First-principles data

| Crystal | Symmetry | Case | Theory | Remark | Result |
|---|---|---|---|---|---|
| rhombohedral LiNbO3 | R3c | lanthanum incorporated on the niobium sublattice, in the growth that favours it most, with chemical potentials relative to the elements of -8.41 eV for La and -7.72 eV for Nb | r²SCAN with HSE06 band edges | not converged with the cell's size; not checked against measurements | ΔH_f (E_F = E_VBM + E_g/2) 2.94 eV |
| polar o-phase (Pca21) HfO2 (011) film with 8 layers of metal ions and vacuum on both sides | - | polar axis c, 1×2 cell, with 1 × (O²⁻ added on the positive face and O²⁻ taken off on the negative face) per 74 Å² cell | r²SCAN+rVV10 | not checked against measurements | fraction of the bulk polar displacement present at the slab centre, along the bulk polar direction 112 %; absolute in-plane polar displacement of the cations with respect to the anions at mid-film 0.233 Å; cation off-centering with respect to the anion sublattice in the middle of the film, toward the positive face 0.222 Å |
| interstitial H near the interface of amorphous Al2O3 on amorphous InGa3Zn2O8 | - | 5.5 Å into the amorphous InGa3Zn2O8 from interface 2, bonded to 1 O at charge +1, bonded to 2 Ga at charge -1 | DFT-HSE06 | one site in one model; a metastable level; this method missed its lab check | thermodynamic transition level ε(0/-1) relative to the valence band maximum of amorphous InGa3Zn2O8 1.56 eV; conduction band minimum of amorphous InGa3Zn2O8 minus the (0/-1) charge transition level 1.30 eV; thermodynamic transition level ε(0/-1) relative to the valence band maximum of amorphous Al2O3 1.15 eV; conduction band minimum of amorphous Al2O3 minus the (0/-1) charge transition level 4.29 eV |
| gas-phase dissociative ionization e⁻ + Ta(iPr)Cl4 → TaCl4⁺ + iPr + 2 e⁻ | - | - | B2GP-PLYP-D3(BJ)//ωB97X-D3(BJ) | not checked against measurements | thermodynamic threshold (T = 0 K) 9.25 eV |
| SiH2(ads) on clean Rh(111) | - | coverage 1.01 per nm², intact | r²SCAN+rVV10 | partly dissociated, with a bond stretched by over 18%; at best metastable, as a reacted form is lower in r2SCAN+rVV10 | Q_Bader(adsorbate), net 0.65 e; adsorption-induced work function change -0.12 eV |
| amorphous Al2O3 with 7.2 OH/nm² | - | reaction Hf(MeCp)2Me2 → Hf(MeCp)2Me* + Me* (Hf(MeCp)2Me2 = dimethylbis(methylcyclopentadienyl)hafnium), 2.22 nm² cell, gas at 10 Pa | transition-state theory on optB88-vdW//r²SCAN+rVV10 | r2SCAN+rVV10 missed its lab check on sticking probabilities; a lower path may exist; includes a surface proton's move; one patch of a glass that a learned potential made; the product can fall back, so it assumes a further step that takes 1 s; the slab has a lower form; with estimated vibrations | common logarithm of the net per-site reaction rate in s⁻¹ at 150 °C, competition from other reactions ignored -10.4; common logarithm of the net per-site reaction rate in s⁻¹ at 250 °C, competition from other reactions ignored -11.4; common logarithm of the net per-site reaction rate in s⁻¹ at 350 °C, competition from other reactions ignored -12.2; common logarithm of the net per-site reaction rate in s⁻¹ at 450 °C, competition from other reactions ignored -12.7 |
| alpha-quartz SiO2 | P3221 | complex of carbon incorporated on the oxygen sublattice and phosphorus incorporated on the silicon sublattice, charge 0, spin 1/2, about C1 symmetry, nucleus: Si with 3 O at 1.62 to 1.63 Å and 1 C at 1.77 Å, 1.77 Å from the atom with the most spin | PBEsol on HSE06 geometries | the isotropic part lacks core polarization | ²⁹Si Fermi contact term 40.3 MHz; b(²⁹Si) (A∥ = a + 2b) -2.03 MHz |
| Si(110) with a single hydrogen atom chemisorbed on each first-layer silicon atom | - | etch step (*Si)(*SiH)2SiBr + HF(g) → (*Si)(*SiH)SiBrF + *SiH2 (HF breaking the Si-Si chain bond), 1.25 nm² cell | HSE06-D3(BJ)//r²SCAN+rVV10 | r2SCAN+rVV10 missed its lab check on barriers | energy barrier from the adsorbed reactants to the transition state 2.43 eV; TS energy relative to isolated reactants 2.21 eV; reverse activation barrier 1.72 eV |
| β-Si3N4(0001) surface terminated with 6.0 OH nm⁻² and 6.0 NH nm⁻² | - | reaction O-H* + HfCpCl3 → O-Hf(C5H5)Cl2* + HCl (HfCpCl3 = trichloro(cyclopentadienyl)hafnium), 1.50 nm² cell, gas at 10 Pa | transition-state theory on HSE06-D3(BJ)//r²SCAN+rVV10 | r2SCAN+rVV10 missed its lab check on sticking probabilities; includes a surface proton's move; the slab has a lower form | common logarithm of the net per-site reaction rate in s⁻¹ at 150 °C, competition from other reactions ignored 0.5; common logarithm of the net per-site reaction rate in s⁻¹ at 250 °C, competition from other reactions ignored 0.2; common logarithm of the net per-site reaction rate in s⁻¹ at 350 °C, competition from other reactions ignored -0.1; common logarithm of the net per-site reaction rate in s⁻¹ at 450 °C, competition from other reactions ignored -0.3 |
| gas-phase dissociation BCl2(NHMe)⁻ → BCl(NHMe) + Cl⁻ | - | - | ωB97M-V//ωB97X-D3(BJ) | not checked against measurements; the ion is at best metastable; a dipole-bound anion wouldn't show in this basis | energy of dissociation at 0 K 0.97 eV |
| Si2N2O in the amorphous state | - | reaction Si-O + H2 → Si-H + H-O of one molecule with one Si-O bond, at one 1.63 Å bond picked for a low transition state, with the attacked Si bonded to 3 O and 1 N, and the leaving O to 2 Si at an angle of 120° to the bond | r²SCAN+rVV10 | barely checked against measurements; a learned potential made the glass; probably about 0.2 eV too low, to judge by coupled cluster on molecules; the attacked bond doesn't fully break | energy of the activated complex relative to the free gas and the bare glass 1.57 eV; E_act with respect to the molecule's most favorable state next to the bond 1.69 eV |
| Cu3Au-type NbIr3 | - | r2SCAN structure | r²SCAN + Boltzmann transport with a constant mean free path | not checked against measurements | transverse Lorentz-force magnetoresistance Δρ/ρ (mean over three axes, B × MFP = 100 T nm) 0.41 %; transverse Lorentz-force magnetoresistance Δρ/ρ (mean over three axes, B × MFP = 1000 T nm) 23 %; longitudinal orbital MR ratio [ρ(B) − ρ(0)]/ρ(0) at Bℓ = 100 T nm, three-axis mean 0.064 %; longitudinal orbital MR ratio [ρ(B) − ρ(0)]/ρ(0) at Bℓ = 1000 T nm, three-axis mean 1.2 % |
| amorphous indium gallium oxide (1:2 In:Ga) with one O replaced by Cl | - | mean over sites | DFT-HSE06 | a learned potential made the glass; not checked against measurements | reaction energy ΔE for V_O (charge 0) + ½Cl2 → filled site (charge +1) with E_F at the conduction band minimum (negative if favourable) -1.48 eV; reaction energy ΔE for V_O (charge +2) + ½Cl2 → filled site (charge +1) with E_F at the conduction band minimum (negative if favourable) -1.61 eV |
| N + O dissociation channel of the isolated NO molecule | - | - | B2GP-PLYP-D3(BJ)//ωB97X-D3(BJ) | not checked against measurements | bond cleavage energy at 0 K 6.37 eV |
| atomic Si on the Al/Ni-terminated NiAl(110) surface | - | 1.4 Si atoms/nm², most stable site | rev-vdW-DF2 | this method missed its lab check on pure metals | adsorption energy (Si taken from solid Si, negative if exothermic) 0.28 eV |
| amorphous indium-zinc oxide (1:2 In:Zn) | - | O atom (neighbours Zn at 1.92 Å (which has 4 O), Zn at 1.94 Å (3 O), Zn at 2.05 Å (4 O), In at 2.14 Å (6 O); 2.52 Å from the defect) at an O vacancy (charge 0; the missing O was bonded to 2 In and 2 Zn; nearest metals Zn at 1.7 Å, In at 1.8 Å, In at 2.1 Å, Zn at 2.9 Å and Zn at 3.5 Å) | DFT-r2SCAN | such values missed their lab check; a learned potential made the glass; it may ionize in a larger cell | ¹⁷O quadrupole coupling constant (C_Q) -2.20 MHz; η (EFG) 0.70 |